DFT results

Compound	Case	Method	Remark	Result
Zn-doped, O-deficient anatase TiO2 (2 Zn_Ti + 2 V_O in 8 f.u.)	lowest-energy configuration found, zero stress, space group P21, axes of the ideal anatase cell with a ≤ b	DFT (LDA)	not checked against measurements; the anatase cell is probably only metastable; the anatase cell is partly reconstructed; an anion lies between two sites, so this means little; includes local shifts around the defects	average polar displacement of Ti along a 0.000 Å; average Ti polar off-centering along b 0.000 Å; average polar displacement of Ti along c 0.044 Å; polarization estimated from nominal ionic charges 12.7 μC/cm²
reaction Ti(cyclo[CCHCHCHCH])* → Ti* + cyclo[CCHCHCHCH]* on Si-terminated TiSi(210) (axes b < c < a)	-	rev-vdW-DF2	-	stretched Ti-C bond length in the TS geometry (bond breaking) 2.85 Å; magnitude of the TS imaginary frequency with the slab atoms held fixed 67 cm-1; q_Bader(ads) at the TS -0.68 e; ZPE correction to Ea,fwd 0.00 eV
amorphous form of InGaZnO4	O atom (bonded to 2 Ga and 1 Zn; 2.51 Å from the defect) at an O vacancy holding two H (charge 0; as two H on metals; the missing O was bonded to 3 In and 1 Ga; nearest metals Ga at 1.7 Å, In at 2.1 Å, In at 2.3 Å, In at 2.6 Å and Zn at 3.4 Å)	HSE06 on r²SCAN geometries	such values missed their lab check; a learned potential made the glass	¹⁷O C_Q 5.51 MHz
MoF4* → MoF3* + F* on the Si-terminated Mo3Si(110) surface	-	harmonic transition-state theory on rev-vdW-DF2	this method missed its lab check on barriers	log10 of the reverse rate coefficient in s⁻¹ per surface site at 300 °C, for unit coverages of the reacting species 7.3
amorphous Si2N2O with 1.7 × 10¹⁴ NH2/cm², 3.4 × 10¹⁴ OH/cm² and 3.4 × 10¹⁴ NH/cm²	etch step (*NH)2(*O)Si(OH) + HF(g) → (*NH)2SiF(OH) + *OH (HF breaking the Si-O back bond, with a neighbouring group of the surface as the proton's relay), Si center, neighbors before reaction O (1.62 Å), O (1.66 Å), N (1.70 Å) and N (1.73 Å), scission of the 1.66 Å bond, 1.18 nm² cell	rev-vdW-DF2//r²SCAN+rVV10	not checked against measurements; its edge-sharing tetrahedra may be unusually reactive; one patch of a glass that a learned potential made; one site of one small amorphous model; the surface is metastable, as it has a lower form	energy of reaction (infinitely separated reactants to product) -0.45 eV
(001) silicon with HfO2 over a nitrogen-containing SiO2 interlayer	model's 21 O atoms bonded to two Si in the amorphous SiO2 on the channel's upper face in a stack	PBEsol on HSE06 geometries	atoms' shifts narrowly missed their lab check; one small model of the interface	average initial-state O 1s BE shift vs. the mean BE inside a-SiO2 on the channel's top face 0.01 eV; lowest initial-state O 1s chemical shift referenced to the average binding energy in the interior of the amorphous SiO2 on the upper channel surface -0.42 eV; maximum initial-state O 1s core-level shift relative to the mean line inside the amorphous SiO2 on the upper face of the channel 0.36 eV
bare tungsten(110)	reaction HfCl4 → HfCl3* + Cl* at a full inhibitor layer of butanal (bound by butanal → C4H7O* + ½ H2; 4.0 per nm²), less one molecule per cell,, at a gas pressure of 10 Pa, in a 1.48 nm² simulation cell	transition-state theory on optB88-vdW//r²SCAN+rVV10	not checked against measurements; the product can fall back, so it assumes a further step that takes 1 s; with estimated vibrations	lg(r_net / s⁻¹) per site, competing pathways excluded, T = 150 °C 2.6; lg(r_net / s⁻¹) per site, competing pathways excluded, T = 250 °C 2.2; lg(r_net / s⁻¹) per site, competing pathways excluded, T = 350 °C 1.9
a-HfO2 with an OH site density of 6.7 sites/nm²	tetrakis(dimethylamido)zirconium adsorbed, simulation cell cross-section 1.19 nm²	r²SCAN+rVV10	one patch of a glass that a learned potential made	d_min(N_molecule–H_surface) 1.89 Å; Bader net charge of the adsorbate 0.08 e
InN (0001) face covered with adsorbed hydrogen	reaction GaH(g) + H* → GaH2* (insertion in a surface bond) at a surface In atom, θ(H) = 3/4, in-plane cell area 1.30 nm²	r²SCAN+rVV10	-	ΔE_ZPE of the intrinsic activation barrier (adsorbed state → TS) -0.02 eV; zero-point correction to ETS, with the separated reactants as the zero of energy 0.11 eV; ZPE shift of the initial-state adsorption energy (before reaction) 0.13 eV; zero-point correction to ΔE_rxn, from the separated reactants to the product 0.13 eV
α-cristobalite SiO2(101) surface with 4.9 F atoms per nm²	recoil ejection of SiF from the surface, SiF launched as a whole with 24.24 eV along the outward normal, its Si having 3 bonds to surface O and lying 1.45 Å below the outermost atom, 1.63 nm² surface cell, T = 0 K, single trajectory	r²SCAN molecular dynamics	-	kinetic energy of SiF along the surface normal at t = 5.45 fs 21.20 eV; kinetic energy of SiF along the surface normal at t = 11.11 fs 15.51 eV; kinetic energy of SiF along the surface normal at t = 18.4 fs 9.99 eV; kinetic energy of SiF along the surface normal at t = 26.95 fs 6.92 eV; kinetic energy of SiF along the surface normal at t = 37.5 fs 5.32 eV; kinetic energy of SiF along the surface normal at t = 48.12 fs 4.25 eV
Al(acac)* → Al* + acac* on the Mo(110) surface	acac: acetylacetonate	rev-vdW-DF2	this method missed its lab check; DFT didn't follow the whole path	Ea from the adsorbed reactant 0.69 eV
titanium-doped tetragonal-phase HfO2 (P42/nmc), doping level 12.5% of cation sites	film constrained in plane to the (001) net of the polar phase, biaxially strained by +2%, own lowest-energy orientation, alloy modeled by one Hf28Ti4O64 SQS	DFT-r2SCAN	not checked against measurements; the tetragonal cell is distorted, and is tetragonal only on average	average ion-clamped dielectric constant ε∞ 4.78
gaseous W(NH2)3⁺	triplet, cation of: triamidotungsten	PBE0-D3(BJ)//ωB97X-D3(BJ)	a ground state's spin is unsure	singlet–triplet electronic energy gap (ES − ET) 0.27 eV
gaseous ZrH2Cl2	name: dichlorodihydridozirconium	ωB97X-D3(BJ)	-	charge on the Zr atom from Hirshfeld population analysis (HPA) 0.66 e; Hirshfeld atomic charge of each H -0.17 e; Hirshfeld atomic charge of each Cl -0.17 e
4H-SiC:Sb (P63mc, [Sb] = 1.0×10²¹ cm⁻³, 2.08% of C sites)	periodically repeated neutral dopants, h site coordinated by 4 Si, r2SCAN lattice constants of the pristine host, site symmetry 3m, no SOC	DFT-r2SCAN	not checked against measurements; another form is close in energy, and other methods may prefer it	folding-corrected band slope dE/dk at the Fermi surface relative to the undoped band's 0.99; band-unfolding weight on the Fermi surface 92 %; relative Sb weight in the band's Fermi-surface states 4.2 %; wavefunction weight of the undoped band on the replaced atom at kF 0.4 %
amorphous HfSiO4 network	one triplet O2 molecule, solute at rest in its lowest-energy site in one amorphous cell, centred 2.92 Å from the nearest atom of the solute-free host, minimum solute–host separation r(O–O) = 2.89 Å	r²SCAN+rVV10	a learned potential made the glass; the search can miss sites where the gas takes an electron or reacts	harmonic wavenumber ν̃ of the highest-frequency guest mode in a rigid glass matrix 1630 cm-1; 2nd highest guest harmonic frequency in the frozen-host approximation 130 cm-1; 3rd highest harmonic normal-mode frequency of the gas species with the glass network fixed 110 cm-1; 4th highest harmonic vibrational wavenumber of the guest in the rigid glass 90 cm-1; 5th highest harmonic vibrational wavenumber of the guest in the rigid glass 80 cm-1; 6th highest harmonic vibrational wavenumber of the guest in the rigid glass 50 cm-1